Calculated properties

trigonal In3Sc4GdO12 (space group P3m1) / DFT-PBE (remark: doubtful: the cell and its end members may not have kept one structure) / ΔH_mix relative to GdScO3 (P-3m1) and ScInO3 (P-3m1): 11.05 meV atom⁻¹